Calculated properties

Calculations on an O atom (bonded to 1 In, 1 Ga and 1 Zn; 2.80 Å from the defect) at an O vacancy holding two H (charge +2; as one H on metal and a hydroxyl; the missing O was bonded to 2 Ga and 1 Zn; nearest metals Ga at 1.8 Å, Zn at 1.9 Å, Ga at 2.4 Å, In at 2.8 Å and Zn at 3.6 Å) in a-InGaZnO₄ (cooling rate 270 K/ps) with DFT-r2SCAN (remark: such values missed their lab check; a learned potential made the glass; includes a lasting rearrangement of the glass) yield a C_Q (e²qQ/h) of ¹⁷O of 4.95 MHz and an EFG asymmetry parameter η of 0.36.
With DFT-r2SCAN, we obtain for a Zn atom (bonded to 5 O; 3.54 Å from the defect) at an O vacancy (charge 0; the missing O was bonded to 1 In, 1 Ga and 2 Zn; nearest metals Ga at 1.7 Å, Zn at 1.7 Å, Zn at 1.9 Å, In at 2.8 Å and Ga at 3.5 Å) in amorphous In-Ga-Zn-O (In:Ga:Zn = 1:3:6) (remark: not checked against measurements; a learned potential made the glass; with the core hole its sign may differ) an initial-state contribution to the Zn 1s binding energy shift from the average over Zn atoms in the defect-free film of 0.14 eV and a change in the atom's initial-state Zn 1s binding energy on introducing the defect of 0.04 eV.
Calculations on a P_Si-Hᵢ pair in alpha-quartz silica (q = -1, S = 1/2, approximately C1 symmetry) with DD-PBE0 on HSE06 geometries (remark: this charge is never the stable one) yield a spin population summed over all H atoms of 0.13 electrons, a spin population summed over all O atoms of 0.33 electrons, a spin population summed over all P atoms of 0.52 electrons and a spin population summed over all Si atoms of 0.02 electrons.
With harmonic transition-state theory on optB88-vdW//rev-vdW-DF2, we obtain for the reaction Ru(cymene)(chd)* → Ru(cyclo[C(C(CH3)2)CHCHC(CH3)CHCH])(chd)* + H* on Ru(0001) precovered with 10.1 H per nm² (1.59 nm² cell, chd: 1,3-cyclohexadiene, cymene: p-cymene) (remark: the same calculation in rev-vdW-DF2 missed its lab check on clean surfaces' barriers; the search may have missed a lower arrangement of the layer; may be too fast, as any rise to the separated fragments isn't counted) a log10(kf/s⁻¹) at 200 °C of 9.5, a log10(kf/s⁻¹) at 300 °C of 10.1 and a log10(kf/s⁻¹) at 400 °C of 10.5.
With r2SCAN + a Boltzmann size-effect model, we obtain for CaCu5-type YCu₅ (P6/mmm) ((11-20) surface orientation, [0001] transport direction, no grain boundaries, purely diffuse surface scattering) (remark: not checked against measurements; its bulk resistivity comes from a calculation that missed its lab check) a film resistivity ρ at t = 5 nm, T = 295 K of 9.52 uOhm cm, a film resistivity ρ at t = 10 nm, T = 295 K of 7.46 uOhm cm and a film resistivity ρ at t = 20 nm, T = 295 K of 6.38 uOhm cm.
Calculations on interstitial W in tetragonal PbTiO3 (P4mm) with DFT-r2SCAN (remark: the spin is unsure; a lower state may be missing; this charge state isn't settled) yield a local magnetic moment on the W atom in charge state 0, within its PAW sphere of 1.43 μB.
Calculations on a Feᵢ-Hᵢ pair in silicon (Si) (charge +1, spin 1, about Cs symmetry, nucleus: Fe with 9 Si at 2.30 to 2.83 Å, part of the defect and with the most spin) with DD-PBE0 on HSE06 geometries yield a N↑ − N↓ in the atom's Voronoi cell of 2.042 electrons.
Calculations on the reaction Li* + F* + HCl(g) → Li vacancy + LiCl(g) + HF(g) at a top Li atom (originally bonded to 5 F) on LiF(100) (1.18 nm² slab cell) with RPBE//r2SCAN+rVV10 (remark: r2SCAN+rVV10 missed its lab check on which materials etch) yield an overall reaction energy per removed atom of 2.94 eV.
Calculations on an isolated pair of neutral Li and Pd atoms (lowest electronic state found, classical scattering by the repulsive part of the potential, Pd striking Li at rest, by laboratory energy) with scalar-relativistic r2SCAN (remark: not checked against measurements) yield a nuclear stopping cross section per target atom at a projectile energy of 1633 eV of 359 eV Å², a nuclear stopping cross section per target atom at a projectile energy of 4900 eV of 573 eV Å², a nuclear stopping cross section per target atom at a projectile energy of 16334 eV of 843 eV Å² and a nuclear stopping cross section per target atom at a projectile energy of 49003 eV of 1010 eV Å².
Calculations on an In_Ti-V_Ti pair in titanium nitride (TiN) (in the most stable geometry along its diffusion pathway) with RPBE (remark: a rival form or path lies close; not checked against measurements) yield a P_min, lowest principal value of the elastic dipole tensor Pij (P > 0 for expansion) of 6.1 eV, a middle principal value of the elastic dipole tensor Pij (positive = expands the crystal) of 6.3 eV and a P1 (elastic dipole principal values ordered P1 ≥ P2 ≥ P3, positive for dilatation of the crystal) of 9.1 eV.
Calculations on the reaction Rh(hfac)* + O* → Rh(CF3C(O)CC(CF3)O)* + OH* on Rh(211) (hfac: hexafluoroacetylacetonate) with harmonic transition-state theory on rev-vdW-DF2 (remark: this method missed its lab check on barriers) yield a 200 °C forward rate constant per site at unit coverages, log10(k/s⁻¹) of -6.5, a 300 °C forward rate constant per site at unit coverages, log10(k/s⁻¹) of -3.1, a 400 °C forward rate constant per site at unit coverages, log10(k/s⁻¹) of -0.6 and a lg(k_rev/s⁻¹) at 300 °C, site-normalised, unit coverages of -4.5.
With r2SCAN+SOC, we obtain for NiAs-type rhodium monotelluride (remark: not checked against measurements) a ρλ along the a axis at constant λ of 12.7 ×10⁻¹⁶ Ω m², a ρλ along the c axis at constant λ of 8.63 ×10⁻¹⁶ Ω m² and a direction-averaged ρ₀λ product (constant mean free path approximation) of 11.0 ×10⁻¹⁶ Ω m².
With rev-vdW-DF2, we obtain for the reaction AlH2(acac)* → AlH2* + acac* on Al-terminated RuAl(100) (acac: acetylacetonate) (remark: an earlier saddle may be higher) a breaking Al-C bond distance at the TS of 2.96 Å, a magnitude of the imaginary frequency at the transition state in the rigid-slab approximation of 90 1/cm, a transition-state net Bader charge of the adsorbate of -1.92 e and a ZPE difference between transition state and initial state of -0.04 eV.
With DFT-r2SCAN, we obtain for As on W's site at the top of the slip by 1/2[1-11] on (110) in W (Im-3m) a Q_Bader(As), site nearest the fault plane of -0.76 e, a dNN(As), site closest to fault plane of 2.699 Å, a Q_Bader(As), far from the fault of -0.72 e, a shortest interatomic distance to As at a site far from the fault of 2.756 Å and a relaxation volume far from the fault of -1.4 Å³.
With ωB97M-V/SMD//B3LYP-D4, we obtain for the aq. reaction producing H₂O + GeH₂(OH)(SiH₃) from H₂O₂ + SiH₃(GeH₃) (purely implicit solvation in pure water, undissociated molecules at 1 M) (remark: checked against only a few measurements) a Gibbs free energy of reaction at 25 °C of -351.4 kJ/mol and an electronic energy of reaction of -367.7 kJ/mol.
Calculations on an N vacancy near the interface of Al2O3 on GaN(0001) (3.5 Å into the GaN from interface 2, the N face, (000-1), of GaN against Al2O3, at a site bonded to 4 Ga, Fermi level at the VBM of GaN, against N2 molecules) with HISS (remark: one site in one model; not checked against measurements) yield a defect formation energy in charge state +2 of -0.18 eV, a defect formation energy in charge state +1 of 0.84 eV, a defect formation energy in charge state 0 of 4.46 eV and a defect formation energy in charge state -1 of 8.02 eV.